| Crystal | Symmetry | Functional | Average DOS within approximately ±0.4 eV of the Fermi level [states/eV per atom] |
|---|---|---|---|
| Ga8Ni3CoBa4 | Cm, No. 8 | r2SCAN+rVV10 | 0.601 |
| IrCaP | Pmc21, No. 26 | PBEsol | 0.558 |